With SevenNet-l3i5 (machine-learned potential), we obtain for LuAuO2 (R-3m) an E_f of -2.30 eV/atom.
With TPSS, we obtain for Ti3Pd3GeSi2 (No. 44) an E_f of -0.59 eV/atom.
With PET-MAD-S 1.6 (machine-learned potential), we obtain for Ag7Cu (No. 65) an E_f of 0.05 eV/atom.
Calculations on InAl2P2As (P3m1) with HSE06 yield an E_f of -0.53 eV/atom.
Calculations on Zr2MgN (No. 63) with r2SCAN yield an E_f of -0.98 eV/atom.
Calculations on Mg3SSe2 (No. 156) with PET-OMAD-S (machine-learned potential) yield an E_f of -1.28 eV/atom.
Calculations on Ag2AuCu5 (Imma) with PBEsol yield an E_f of 0.04 eV/atom.
With SCAN, we obtain for Mn3AuN (No. 115) an E_f of -0.58 eV/atom.
With PET-OMat-S (machine-learned potential), we obtain for Ga5NP4 (No. 44) an E_f of -0.34 eV/atom.
Calculations on Ag2SnSSe2 (No. 36) with PBEsol yield an E_f of -0.20 eV/atom.
Calculations on Na2AlGaSSe3 (P1) with MS2 (remark: doubtful: it includes the strain energy of another functional's geometry) yield an E_f of -1.07 eV/atom.
Calculations on FeAl2B2 (No. 127) with SevenNet-0 (machine-learned potential) yield an E_f of -0.27 eV/atom.
With r2SCAN, we obtain for CsRbSb2O5 (P1) (remark: doubtful: it includes the strain energy of another functional's geometry) an E_f of -1.66 eV/atom.
Calculations on In2Fe2SbTe3 (No. 44) with r2SCAN (remark: doubtful: it includes the strain energy of another functional's geometry) yield an E_f of 0.09 eV/atom.
Calculations on Hf5Pt4Au (No. 123) with LDA (remark: doubtful: it includes the strain energy of another functional's geometry) yield an E_f of -0.84 eV/atom.
With LDA, we obtain for Ta3NiO8 (Cm) (remark: doubtful: it includes the strain energy of another functional's geometry) an E_f of -2.77 eV/atom.
With r²SCAN+D3(BJ), we obtain for ZnSiO3 (No. 63) (remark: doubtful: it includes the strain energy of another functional's geometry) an E_f of -2.19 eV/atom. Experimentally, ZnSiO3 (phase not stated) has a formation enthalpy of -294.6 kcal/mol (298 K).
With PBEsol, we obtain for Ag2CuGa2 (No. 107) an E_f of -0.02 eV/atom.
Calculations on Nb4ZrC4 (No. 87) with MACE-MPA-0 (machine-learned potential) yield an E_f of -0.66 eV/atom.
With AM05, we obtain for SrMg2Sb2O8 (No. 147) an E_f of -1.89 eV/atom.
Calculations on Ti4CoRh (No. 123) with SOGGA yield an E_f of -0.46 eV/atom.
With r2SCAN, we obtain for SbTaO4 (Cmc21) an E_f of -2.41 eV/atom.
With r2SCAN, we obtain for Ta2Pt (No. 140) an E_f of -0.47 eV/atom.
Calculations on Cs2CaMn2Te4 (No. 12) with PBEsol (remark: not the ground state) yield an E_f of -0.75 eV/atom.
Calculations on ZrMoSi (No. 139) with AM05 (remark: doubtful: it includes the strain energy of another functional's geometry) yield an E_f of -0.71 eV/atom.
With HSE06, we obtain for Cd4Cu2S5O (No. 12) (remark: doubtful: it includes the strain energy of another functional's geometry) an E_f of -0.31 eV/atom.
Calculations on Ni2AuSn (No. 216) with LDA yield an E_f of 0.00 eV/atom.
With rev-vdW-DF2, we obtain for ZrMo2Se4Te2 (No. 156) an E_f of -0.54 eV/atom.
Calculations on InN (No. 194) with PBEsol+D3(BJ) (remark: doubtful: it includes the strain energy of another functional's geometry) yield an E_f of 0.20 eV/atom. In the lab, InN (P63mc) shows a formation enthalpy of -4.8 kcal/mol (298 K).
With r2SCAN, we obtain for Zr3GeN (No. 63) an E_f of -1.31 eV/atom.
Calculations on AgAlZrSe4 (No. 82) with SCAN (remark: doubtful: it includes the strain energy of another functional's geometry) yield an E_f of -0.91 eV/atom.
With r²SCAN+rVV10, we obtain for HfZrSnSe6 (No. 149) an E_f of -1.13 eV/atom.